Computed values

## Sr4Ir6O19 (I23), (111) surface, ending in 3 O over 6 O
r²SCAN results
work function φ: 5.68 eV

## bridgmanite (magnesium metasilicate) (Pnma, orthorhombic), magnesium vacancy defect (VMg)
r2SCAN with HSE06 band edges results
remark: further charges may be stable
zero-phonon transition energy for electron capture by the q = -1 defect: 5.80 eV
lattice reorganization energy λ (e⁻ capture, initial q = -1): 1.53 eV
average phonon energy ⟨ħω⟩ for electron trapping at a defect of charge -1: 83 meV
lower bound on the HR factor for electron capture at charge -1: 18.4
classical electron capture barrier for charge state -1: 2.96 eV
luminescence band maximum for radiative capture of an electron by the defect with charge -1: 4.26 eV

## Zn₂SnSiAs₄ (I4̄, tetragonal), phosphorus dopant on a silicon site (PSi)
r2SCAN with HSE06 band edges results
trap level E_t − E_v (+/0): 1.12 eV
donor ionization energy (+/0): 0.25 eV
acceptor ionization energy (0/-): 1.36 eV
trap depth E_c − E_t (0/-): 0.01 eV

## MgTi₂O₂(PO₄)₂ (P2₁/c, monoclinic), hydrogen in an interstitial position (Hᵢ), in the growth regime where the defect forms most readily
r2SCAN with HSE06 band edges results
remark: further charges may be stable
defect formation energy at mid-gap: -0.39 eV

## Ge2O3F2 (P-1), (110) surface, ending in half a plane of F over GeF, from the bulk band edges
r²SCAN results
ionization potential (IP): 7.84 eV

## Ba4Ti3O10 (Fmm2), Al on Ti's site, site 8c at 0 0.14 0.49
r2SCAN with HSE06 band edges results
number of unpaired electrons per defect of charge +1: 0.00
number of unpaired electrons per defect of charge 0: 1
number of unpaired electrons per defect of charge -1: 0.00

## CoTi₂O₂(PO₄)₂(101̄) surface (P2₁/c, monoclinic), outermost layer O, subsurface O, O, half a plane of P, O, O and Ti, from the bulk band edges
r2SCAN+U results
ionization potential (IP): 8.93 eV

## theta-alumina, aluminum vacancy defect (VAl)
HSE06 results
remark: v_Al(+2) can rearrange into a lower defect; the host may rearrange around v_Al(+2); another spin is within 0.1 eV
magnetic moment (q = +2): 3 μ_B

## cubic yttrium oxide, strontium dopant on an yttrium site (SrY), crystallographic site 8a located at 0, 0, 0
DD-RSH-CAM results
remark: further charges may be stable
full width at half maximum of the emission band at 300 K for electron capture at charge 0: 0.71 eV

## Cu₂CdSnSe₂S₂ (Fmm2, orthorhombic), aluminum dopant on a tin site (AlSn)
HSE06 results
acceptor ionization energy (0/-): 0.05 eV
trap depth E_c − E_t (0/-): 0.81 eV

## MgAu₂F₈ (P2₁/c, monoclinic), lithium dopant on a magnesium site (LiMg)
r2SCAN with HSE06 band edges results
remark: further charges may be stable
number of unpaired electrons per defect of charge 0: 1
number of unpaired electrons per defect of charge -1: 0.00

## Ca₂NiN₂ (I4/mmm, tetragonal), neutral nickel vacancy defect (VNi), nickel chemical potential at its upper limit
r²SCAN results
formation enthalpy: 2.49 eV

## BaLa₂PtO₅ (P4/mbm, tetragonal), lanthanum-on-barium antisite (LaBa)
DD-RSH-CAM results
trap level E_t − E_v (+/-): 3.78 eV
trap depth E_c − E_t (+/-): 0.81 eV

## Zn₃Mo₂O₉ (P2₁/m, monoclinic), zinc vacancy defect (VZn), at (0.1, 0.25, 0.76) on a 2e lattice site
r2SCAN with HSE06 band edges results
trap level E_t − E_v (2+/+): 0.05 eV
trap depth E_c − E_t (2+/+): 4.44 eV
trap level E_t − E_v (-/2-): 1.75 eV
trap depth E_c − E_t (-/2-): 2.75 eV

## Sb₃O₄Cl(100) surface (P2/c, monoclinic), outermost layer half a plane of Cl, subsurface Sb, from the bulk band edges
r²SCAN results
ionization potential (IP): 6.87 eV

## C₁₈H₁₅CrNO₃ (P1̄, triclinic), carbon vacancy defect (VC), Wyckoff position 2i (0.01, 0.17, 0.91), chemical potentials set by the decomposition products
r2SCAN+rVV10 with HSE06 band edges results
defect formation energy at mid-gap: 0.82 eV

## Ca₃Zn₃Al(001) surface (Cmcm, orthorhombic), outermost layer Ca, subsurface Zn
r²SCAN results
work function φ: 2.59 eV

## (BaₓCa₁₋ₓ)₂CuO₃ (x = 0.65) (Immm, orthorhombic), configurationally random alloy
r²SCAN results
average Ba–O nearest-neighbor distance: 2.72 Å
average Ca–O nearest-neighbor distance: 2.56 Å

## CdS (P63mc), Cd on S's site, site 2b at 1/3 2/3 0.44, in the growth that favours it most
r2SCAN+rVV10 with HSE06 band edges results
E_form at the VBM (q = +2): -0.70 eV

## Ba₃P₂S₈ (barium orthothiophosphate) (P3̄m1, trigonal), (101̄1) facet, outermost layer 2 S, subsurface Ba
r2SCAN+rVV10 results
surface energy per unit area: 0.39 J/m^2

## MnOF₂(100) surface (P2₁/c, monoclinic), outermost layer F, subsurface Mn, from the bulk band edges
HSE06 results
electron affinity χ: 5.09 eV

## HfS2 (R-3m), F on S's site, in the growth that favours it most
r2SCAN+rVV10 with HSE06 band edges results
defect formation energy at mid-gap: 0.10 eV

## Sr₇Os₄O₁₉(100) surface (C2/m, monoclinic), outermost layer 2 O, subsurface Sr
r²SCAN results
work function φ: 4.37 eV

## NaPO3 (P-1), interstitial H
r2SCAN with HSE06 band edges results
number of unpaired electrons per defect of charge +1: 0.00
number of unpaired electrons per defect of charge 0: 1
number of unpaired electrons per defect of charge -1: 0.00